Calculated properties

DFT-PBEsol predicts that NbWS4 (niobium tungsten sulfide) (P-3m1, no. 164) (remark: doubtful) has a mean density of states in a window of roughly ±0.4 eV centred on E_F of 0.348 states/eV per atom.
PBE+D3(BJ) predicts that TiZr2TaSe8 (titanium zirconium tantalum selenide) (C2/m, no. 12) (+1.5% (100) biaxial strain) (remark: doubtful: the average over energy may be far from the value at the Fermi level itself, and can even change the other way) has a mean density of states in a window of roughly ±0.4 eV centred on E_F of 0.358 states/eV per atom.